[DFT-PBEsol] Nb2Ag2MgBaO8 (P-3): volume = 14.3 Å³ per atom
[optPBE-vdW] Ba2TiPbO6 (barium titanium lead oxide) (P4/mmm): volume = 14.8 Å³ per atom